Nb3Se4 (space group P63/m) / r2SCAN / one-dimensional rms displacement of Nb atoms at 298 K: 0.070 angstrom / one-dimensional rms displacement of Se atoms at 298 K: 0.075 angstrom